DFT results

gaseous cyclo[CH(SiH3)CHCHCHCH], 10 Pa in 100 Pa of N2 by unimolecular rate theory on r2SCAN-D4//PBE0-D3(BJ) (remark: the same calculation in ωB97M-V missed its lab check on main-group rates; faster routes may be missing) -> log10 of an upper bound on the total one-step unimolecular decomposition rate in s⁻¹ (100 °C) -18.9, log10 of an upper bound on the total one-step unimolecular decomposition rate in s⁻¹ (200 °C) -11.0, log10 of an upper bound on the total one-step unimolecular decomposition rate in s⁻¹ (300 °C) -5.8, log10 of an upper bound on the total one-step unimolecular decomposition rate in s⁻¹ (400 °C) -2.2, temperature at which an upper bound on the total one-step unimolecular decomposition rate reaches 0.01 s⁻¹ 405 °C
missing O atom near the interface of amorphous Al2O3 with amorphous SiO2, 4.1 Å into the amorphous Al2O3 from interface 2, at a site bonded to 3 Al by HSE06 (remark: one site in one model) -> net spin moment (charge state +2) 0.00 μB, shortest distance across the vacancy, Al-Al (charge state +2) 3.21 Å
adsorbed [Ru(acac)(CO)2] on the (10-15) surface of ruthenium, acac: acetylacetonate by rev-vdW-DF2 (remark: some starts fell apart, so it may be short-lived) -> net Bader charge on the adsorbate -0.94 e, work function change on adsorption (one adsorbate per 1.69 nm²) 0.00 eV, highest harmonic wavenumber of the adsorbate 3068 cm-1
Cu2O(100) with a bridging OH density of 5.6 nm⁻², as a model of the native oxide on Cu, Hf(NO3)4 adsorbed, 1.43 nm² cell by transition-state theory on rev-vdW-DF2//r2SCAN+rVV10 (remark: not checked against measurements) -> Arrhenius activation energy of molecular desorption (250 °C) 1.31 eV, log10 of the rate constant of molecular desorption in s⁻¹ (150 °C) 4.0, log10 of the rate constant of molecular desorption in s⁻¹ (250 °C) 7.0, log10 of the rate constant of molecular desorption in s⁻¹ (350 °C) 9.0, log10 of the rate constant of molecular desorption in s⁻¹ (450 °C) 10.4
Ni2Al3 [P-3m1, #164], off-center H on the Ni site by PBEsol (remark: not checked against measurements) -> formation energy relative to that of H's most stable site (extreme Ni-rich limit, where a native defect costs no energy) 1.04 eV, formation energy relative to that of H's most stable site (extreme Al-rich limit, where a native defect costs no energy) 0.12 eV, formation energy relative to that of H's most stable site (chemical potentials midway between their two extremes) 0.58 eV
unsupported (101) nanosheet comprising 5 cationic layers of orthorhombic Pbcn-Hf0.5Zr0.5O2, indexed on a 4.9 × 5.7 × 5.2 Å cell, Hf and Zr in alternate planes, bare by one-shot HSE06 on r2SCAN+rVV10 orbitals and geometries (remark: not checked against measurements; it may have no barrier to the lower form; only metastable; the k-mesh can miss a band edge) -> electron affinity (from the bulk band edge, face with the higher vacuum level) 1.33 eV, electron affinity (from the bulk band edge, face with the lower vacuum level) 0.96 eV
Rh (elemental rhodium), V_Rh–Cu_Rh center, in the lowest form on its migration path by r2SCAN (remark: a rival form or path lies close; the same calculation in PBEsol missed its lab check) -> relaxation volume -6.2 Å³
initially bare wurtzite ZnO(10-10), after adsorbing 6.0 HBr per nm², reaction HBr(g) → HBr(surface, split or whole), 1.34 nm² cell by RPBE//r2SCAN+rVV10 (remark: not checked against measurements; a rebuilt layer, which a real surface needn't reach) -> mean reaction energy (from zero up to this coverage) -1.52 eV, mean reaction energy (from 4.5 per nm² up to this coverage) -0.66 eV
amorphous-phase Ga2O3, Ga atom (neighbours O at 1.87, 2.01, 2.04 and 2.05 Å; H at 1.52 Å; nearest metal Ga at 3.10 Å; 1.52 Å from the defect) at an O vacancy holding two H (charge 0; as two H on metals; the missing O was bonded to 3 Ga; nearest metals Ga at 1.8 Å, Ga at 1.8 Å, Ga at 2.5 Å, Ga at 3.1 Å and Ga at 3.5 Å) by r2SCAN (remark: such values missed their lab check; a learned potential made the glass) -> quadrupole coupling C_Q of ⁷¹Ga -40.3 MHz, field-gradient asymmetry η 0.49
isolated Mn atom on defective free-standing ML InSe (one V_Se, upper face) by HSE06+rVV10 on r2SCAN+rVV10 geometries (remark: not checked against measurements; a trap on the path costs more to leave; from below, a trap on the path costs more to leave; leaving the opening costs more) -> barrier to pass through the sheet from where it lands (from above) 1.05 eV, barrier to pass through the sheet from where it lands (from below) 0.69 eV
amorphous-phase InGaZnO4, H atom (neighbours Zn at 1.60 Å (which has 3 O), Zn at 1.86 Å (4 O); nearest O at 2.62 and 2.88 Å) at an O vacancy holding one H (charge -1; as H on metal; the missing O was bonded to 1 Ga and 3 Zn; nearest metals Zn at 1.8 Å, Zn at 1.9 Å, Zn at 2.0 Å, Ga at 3.0 Å and In at 3.3 Å) by HSE06 on r2SCAN geometries (remark: such values missed their lab check, which had only other elements; a learned potential made the glass; it may ionize in a larger cell; metals trap two of the electrons, and in HSE06 such forms are almost never as stable as charge +1) -> quadrupole coupling C_Q of ²H 0.051 MHz, field-gradient asymmetry η 0.46
system of two uncharged Cr atoms in free space, lowest electronic state found, relative to the separate atoms by scalar-relativistic Hartree-Fock (remark: not checked against measurements) -> interaction energy (0.2 Å apart) 10723.6 eV, interaction energy (0.25 Å apart) 6574.7 eV, interaction energy (0.3 Å apart) 4204.0 eV, interaction energy (0.35 Å apart) 2818.8 eV, interaction energy (0.4 Å apart) 1980.3 eV, interaction energy (0.45 Å apart) 1446.8 eV
clean (110) surface of NiAl, C atom (in CO; bonded to O, and to Ni of the surface) of reacted Cr(CO)6 (split into C5CrO5 (on Al and Ni) and CO (on Ni)), coverage 1.08 per nm² by r2SCAN on r2SCAN+rVV10 geometries (remark: other products may be lower) -> Bader charge of C (ground state) 0.90 e, Bader charge of C (with the core hole, counting its charge) 0.20 e, adsorbate's gain of Bader electrons with the core hole (which overstates the charge transfer) 1.12
interstitial H in amorphous In-Zn oxide (In:Zn = 1:2), 156-atom sample no. 1 by r2SCAN (remark: a learned potential made the glass; the activation energy is too high, to judge by measurements) -> long-range migration barrier from the deepest site (charge +1) 1.19 eV
the gas-phase ion-pair formation e⁻ + MoOCl4 → MoCl4⁺ + O⁻ + e⁻ by PBE0-D3(BJ)//ωB97X-D3(BJ) (remark: not checked against measurements) -> thermochemical threshold energy at 0 K 11.89 eV
diffusion of O toward the bulk at the Ni/Si-terminated NiSi(111) surface, axes b < a < c, the most weakly bound atom of an adsorbed layer of 5.2 O atoms/nm² (4 per cell), with the others left on the surface, from its most stable site on the surface to that up to 2.15 Å deep by rev-vdW-DF2 (remark: not checked against measurements; the layer reconstructs the surface, and other reconstructions may be lower; rough, as the saddle is mainly a motion of other atoms; the saddle leads to a state with a displaced host atom) -> zero-point correction to the barrier -0.03 eV, rate prefactor (300 °C) 8.1e+12 s⁻¹
AlEt3 adsorbed on bare α-quartz SiO2(0001), closed by siloxane bridges, coverage 0.70 per nm², intact by r2SCAN+rVV10 -> net Bader charge on the adsorbate 0.03 e, vacuum level shift on adsorption 0.21 eV
EtNH2 adsorbed on a free monolayer of MoS2, coverage 0.72 per nm², intact by ωB97M-V//r2SCAN+rVV10 (remark: not checked against measurements) -> adsorption energy (negative if bound) -0.35 eV
transition state of the gas-phase ligand exchange GeCl4 + Al(N(CH3)2)3 → GeCl3N(CH3)2 + Al(N(CH3)2)2Cl, singlet path by ωB97X-D3(BJ) -> Al-Cl distance (forming bond) 2.68 Å, Al-Cl Mayer bond order (forming bond) 0.26
amorphous multicomponent oxide with In, Ga and Zn cations in a mole ratio of 3:2:1, O atom (bonded to 1 In and 2 Ga; 3.28 Å from the defect) at interstitial H (charge +1; as a hydroxyl; nearest metals Zn at 2.4 Å, Ga at 2.5 Å, In at 2.6 Å, In at 2.9 Å and Ga at 3.0 Å) by r2SCAN (remark: such values missed their lab check; a learned potential made the glass) -> quadrupole coupling C_Q of ¹⁷O 5.39 MHz, field-gradient asymmetry η 0.40
polar orthorhombic (Pca21) ZrO2 with Y on 6.25% of the cation sites and compensating vacancies on 1.56% of the O sites, (001) film at 0% biaxial strain, one quasi-random Zr30Y2O63 cell, uniform polarization reversal with oxygen crossing the cation planes, through Pbcm by r2SCAN+rVV10 -> volume per cation site (at the transition state) 33.48 Å³, calculated band gap (at the transition state) 3.64 eV
amorphous multicomponent oxide with In, Ga and Zn cations in a mole ratio of 5:1:3, O atom (neighbours In at 2.07 Å (which has 5 O), In at 2.12 Å (6 O), In at 2.23 Å (5 O), In at 2.28 Å (5 O); 2.43 Å from the defect) at an O vacancy (charge +2; the missing O was bonded to 3 In; nearest metals In at 2.1 Å, In at 2.4 Å, In at 2.5 Å, Ga at 3.1 Å and Zn at 3.5 Å) by HSE06 on r2SCAN geometries (remark: such values missed their lab check; a learned potential made the glass; the sign means little, as η is near 1) -> quadrupole coupling C_Q of ¹⁷O -1.64 MHz, field-gradient asymmetry η 0.98
Ir–Pt pair (neutral atoms, isolated), lowest electronic state found, relative to the separate atoms by scalar-relativistic r2SCAN (remark: not checked against measurements) -> interaction energy (1 Å apart) 317.3 eV
bare Cu(111), surface Cu atom (bonded to 9 Cu, and to Cl and Mo of the adsorbate; 0.1 Å above the adsorbate-free surface's top heavy atom; one of 2 alike) beside intact adsorbed MoCl5, coverage 1.14 per nm² by r2SCAN ΔSCF on r2SCAN+rVV10 geometries (remark: its lab check passed, but had no case like this) -> initial-state part of the Cu 2p3/2 shift (relative to the substrate's own line) -0.07 eV